{"formula": "KBi5S8", "sg": "Cm", "xc": "an optimally tuned hybrid (PBE-based)", "SR exact-exchange weight from optimal tuning [%]": 19.8, "second central moment of the Wannier function used in the tuning procedure [Å²]": 3.24}
{"formula": "Ga2Mg2Se4S", "sg": "P-3m1", "xc": "an optimally tuned hybrid (PBE-based)", "SR exact-exchange weight from optimal tuning [%]": 38.1, "second central moment of the Wannier function used in the tuning procedure [Å²]": 2.25}
{"formula": "InMg2AgSe4", "sg": "Cm", "xc": "an optimally tuned hybrid (PBE-based)", "SR exact-exchange weight from optimal tuning [%]": 33.6, "second central moment of the Wannier function used in the tuning procedure [Å²]": 2.38}
{"formula": "YInP2O8", "sg": "I-4m2", "xc": "an optimally tuned hybrid (PBE-based)", "SR exact-exchange weight from optimal tuning [%]": 32.6, "second central moment of the Wannier function used in the tuning procedure [Å²]": 0.87}
{"formula": "Ca2GeS4", "sg": "Pnma", "xc": "an optimally tuned hybrid (PBE-based)", "SR exact-exchange weight from optimal tuning [%]": 34.6, "second central moment of the Wannier function used in the tuning procedure [Å²]": 2.01}
{"formula": "TiZr2O6", "sg": "P4_2/mnm", "xc": "an optimally tuned hybrid (PBE-based)", "SR exact-exchange weight from optimal tuning [%]": 23.6, "second central moment of the Wannier function used in the tuning procedure [Å²]": 1.11}
{"formula": "ordered Mg0.5Hg0.5SiP2", "sg": "I-4", "xc": "an optimally tuned hybrid (PBE-based)", "SR exact-exchange weight from optimal tuning [%]": 23.4, "second central moment of the Wannier function used in the tuning procedure [Å²]": 2.90}
{"formula": "In2Ba3P4", "sg": "C2/c", "xc": "an optimally tuned hybrid (PBE-based)", "SR exact-exchange weight from optimal tuning [%]": 19.3, "second central moment of the Wannier function used in the tuning procedure [Å²]": 3.71}